When the (100) surface of antiperovskite Ca3BiN (Pm-3m) is calculated with r²SCAN (remark: may be polar), the surface energy σ is 1.0 J/m^2.